optPBE-vdW gives CrLaCl2F4 (I4/mmm, no. 139) (remark: doubtful) a conduction-band effective mass of 1.00 mₑ.
r2SCAN predicts that Al3BAsP3 (Cm) (remark: doubtful) has a conduction-band effective mass of 0.37 mₑ.
mBEEF gives InGa2BAs4 (Cm) (remark: doubtful: the gap is so narrow that the bands may be inverted) a conduction-band effective mass of 0.05 mₑ.
r2SCAN gives rhombohedral barium metatitanate (R3m, no. 160) a conduction-band effective mass of 1.29 mₑ. Experimentally, BaTiO3 (P4mm) has an electron mass of 6.5 m_e.
LDA gives Ag3K3Sb2 (R-3m, no. 166) a conduction-band effective mass of 0.19 mₑ.
PBEsol+D3(BJ) gives K2SBr6 (Fm-3m, no. 225) a conduction-band effective mass of 0.23 mₑ.
optPBE-vdW gives Al2Ga2InSb5 (Cm, no. 8) a conduction-band effective mass of 0.03 mₑ.
r2SCAN+rVV10 predicts that a sheet of BiTe2 (C2/m) (1 layer) has a conduction-band effective mass of 0.19 mₑ.
PBEsol gives CdPb3S4 (Imm2, no. 44) a conduction-band effective mass of 0.18 mₑ.
PBEsol predicts that CdZn3S2Te2 (P3m1) has a conduction-band effective mass of 0.10 mₑ.
MGGAC gives a two-dimensional structure of LaH2I (R-3m, no. 166) (number of layers: 2) a conduction-band effective mass of 1.30 mₑ.
TPSS gives Ca4GeTe3S2 (P1, no. 1) (remark: doubtful) a conduction-band effective mass of 0.46 mₑ.